{"compound": "antifluorite magnesium silicide", "method": "LAK", "calculated minimum direct gap minus fundamental gap with the LAK functional [eV]": 1.92}
{"compound": "ilmenite-type LiAsO3", "space_group": "R-3", "method": "LAK", "calculated minimum direct gap minus fundamental gap with the LAK functional [eV]": 0.22}